DFT results

Crystal; Symmetry; Method; Result
monoclinic K2CoCl4 (potassium tetrachlorocobaltate); P21/c; r2SCAN+U+rVV10; elastic modulus c46 -1.2 GPa
monoclinic intermetallic Sr8Pd2Au; C2/m; r²SCAN; "elastic modulus c11 27.4 GPa; elastic modulus c12 21.0 GPa; elastic modulus c13 11.9 GPa; elastic modulus c22 30.6 GPa; elastic modulus c23 14.0 GPa; elastic modulus c33 33.6 GPa"
trigonal K1 Na1 O4 S1; P3m1; r²SCAN; "elastic modulus c11 68.6 GPa; elastic modulus c12 33.5 GPa; elastic modulus c13 21.9 GPa; elastic modulus c33 71.4 GPa; elastic modulus c44 23.1 GPa; elastic modulus c14 -3.8 GPa"
MgZrF6; Fm-3m; r²SCAN; "elastic modulus c11 202 GPa; elastic modulus c12 21.3 GPa; elastic modulus c44 21.0 GPa"